Calculated properties

Formula, Symmetry, Functional, Result
Ta2VS6, C2/m, r2SCAN+rVV10, C46 26.6 GPa
Np1 P4 S12, I41/a, r²SCAN, Bader partial charge averaged over Np sites 2.09 e; Bader partial charge averaged over P sites 1.62 e; Bader partial charge averaged over S sites -0.71 e
Ag1 Al2 Ti1, P4/mmm, r²SCAN, ΔEf -0.26 eV/atom
Ba5 Pd2 Sn1, I4/mcm, r²SCAN, plasma frequency 1.53 eV; RMS Fermi velocity 2.10 ×10⁵ m/s; figure of merit ρ0λ 48.1 ×10⁻¹⁶ Ω m²; minimum plasma frequency 1.20 eV; plasma frequency along the direction where it is highest 1.67 eV; resistivity scaling figure of merit ρλ for the best axis 39.7 ×10⁻¹⁶ Ω m²
Mo4 O15 Sm2, P-1, r²SCAN, energy separation ΔE to the next valence band 0.00 eV
Po1 Se3 Sn4, Pm, r2SCAN+rVV10, "selenium 4p band centre (filled states only, valence band top at zero) -3.19 eV"
C2 S1 Sc6, P-31m, r²SCAN, density of states at the Fermi level 0.70 per eV per atom
CsCrH2F6, C2/c, r2SCAN+U+rVV10 shifted to the HSE06 gap, long-wavelength index of refraction 1.47; ε_inf 2.17; optical constant n at 589 nm 1.48; optical anisotropy Δn in the long-wavelength limit 0.051; birefringence value (Δn) at λ = 589 nm 0.053; Abbe number (νd) 76
Ag1 Mg1 Sn2 Te4, P2/m, r2SCAN+rVV10, principal EFG component Vzz at the Ag site 0.64 ×10²¹ V/m²; EFG asymmetry parameter η at the Ag site 0.43; principal EFG component Vzz at the Mg site 0.08 ×10²¹ V/m²; EFG asymmetry parameter η at the Mg site 0.70; absolute value of eQV_zz/h at the magnesium nucleus 0.394 MHz; highest Mg NQR frequency 0.110 MHz
CuNiFeF6, P42nm, r2SCAN+U, volume per atom 11.5 Å3/atom
Nb1 V2 W2, R-3m, r²SCAN, 400–700 nm absorption cross section per volume of a sphere in water in the small-particle limit 12 μm²/μm³; 700–1350 nm absorption cross section per volume of a sphere in water in the small-particle limit 4.1 μm²/μm³
K3YPu2O9, P-3m1, r2SCAN shifted to the HSE06 gap, long-wavelength index of refraction 2.14; ε_inf 4.56; optical constant n at 589 nm 2.27; optical anisotropy Δn in the long-wavelength limit 0.020; birefringence value (Δn) at λ = 589 nm 0.030; direct-transition absorption onset at α = 1 × 10⁴ cm⁻¹ 2.83 eV